First-principles data

Cs2MoCl4Br2 (I4/mmm) by PET-OMat-S (machine-learned potential) (remark: without LO-TO splitting) -> highest-frequency Γ mode without LO–TO splitting 296 cm-1
L12 FePt3 (Pm-3m), +3% uniaxial strain along [110], other dimensions held by MEAM (force field) (remark: not the ground state; without LO-TO splitting) -> highest-frequency Γ mode without LO–TO splitting 204 cm-1